(110)-oriented tetragonal ZnW2Ti3 surface (space group P4/mmm), 6.7 Å film
functional: r2SCAN+SOC
electronic density of states near the Fermi level (within about 0.2 eV): 1.252 states/eV per atom